First-principles data

compound; symmetry; case; theory; remark; result
ZrSiO4; I4_1/amd; zirconium vacancy, net spin 1 μB at charge -3 and 0 μB at charge -4; HISS; "one charge is never the lowest (negative U); the carrier changes its orbital on the way; such barriers missed their lab check, and real ones can be far lower"; "classical electron capture barrier at charge -3 from the configuration coordinate diagram 1.72 eV; electron capture barrier from Marcus theory (initial charge state -3) 1.72 eV; Marcus barrier for hole capture in charge state -4 0.12 eV"
beta-Si3N4; P63/m; P on Si's site next to interstitial O, net spin 1 μB at charge -2 and 0 μB at charge -3, in a metastable form at charge -2; DD-r²SCAN; "it has rearranged away from the named sites; one charge is never the lowest (negative U); such barriers missed their lab check, and real ones can be far lower"; "classical electron capture barrier at charge -2 from the configuration coordinate diagram 0.45 eV; electron capture barrier from Marcus theory (initial charge state -2) 0.58 eV; Marcus barrier for hole capture in charge state -3 1.14 eV"
bixbyite In2O3; -; titanium-for-indium substitution next to an oxygen vacancy, on the In site with 6 O neighbours at a mean 2.19 Å, net spin 1 μB at charge +2 and 0 μB at charge +1, in a metastable form at charge +1; HSE; "a lower state was found; one charge is never the lowest (negative U); the pair isn't bound at some charges; from an extrapolated curve; such barriers missed their lab check, and real ones can be far lower"; "classical electron capture barrier at charge +2 from the configuration coordinate diagram 0.08 eV; electron capture barrier from Marcus theory (initial charge state +2) 0.10 eV"
hexagonal La2O3; P-3m1; Bi on La's site, net spin 1 μB at charge -1 and 0 μB at charge -2; DD-r²SCAN; "one charge is never the lowest (negative U); the same atoms are lower as another defect; such barriers missed their lab check, and real ones can be far lower"; "classical electron capture barrier at charge -1 from the configuration coordinate diagram 0.08 eV; electron capture barrier from Marcus theory (initial charge state -1) 0.08 eV"
monoclinic HfO2; -; niobium-for-hafnium substitution next to the hydrogen interstitial, net spin 1 μB at charge -1 and 2 μB at charge -2, in a metastable form at charge -1; DD-r²SCAN; "the pair isn't bound at some charges; such barriers missed their lab check, and real ones can be far lower"; "classical electron capture barrier at charge -1 from the configuration coordinate diagram 0.06 eV; electron capture barrier from Marcus theory (initial charge state -1) 0.06 eV"
alpha-Al2O3; -; bismuth-for-aluminum substitution, net spin 0 μB at charge 0 and 1 μB at charge -1; r²SCAN; "from an extrapolated curve; such barriers missed their lab check, and real ones can be far lower"; "classical electron capture barrier at charge 0 from the configuration coordinate diagram 0.07 eV; electron capture barrier from Marcus theory (initial charge state 0) 0.07 eV"
GaAs; -; palladium-for-gallium substitution, net spin 2 μB at charge -1 and 1 μB at charge -2; HISS; "the spin is unsure; from an extrapolated curve; such barriers missed their lab check, and real ones can be far lower"; "classical electron capture barrier at charge -1 from the configuration coordinate diagram 0.20 eV; classical hole trapping barrier from configuration-coordinate potential energy curves, defect charge -2 before capture 1.98 eV"
beta-Ga2O3; C2/m; Nb on Ga's site, on the Ga site with 6 O neighbours at a mean 2.00 Å, net spin 0 μB at charge +2 and 1 μB at charge +1; DD-r²SCAN; "the host also self-traps holes; such barriers missed their lab check, and real ones can be far lower"; "classical hole trapping barrier from configuration-coordinate potential energy curves, defect charge +1 before capture 1.64 eV; Marcus barrier for hole capture in charge state +1 1.33 eV"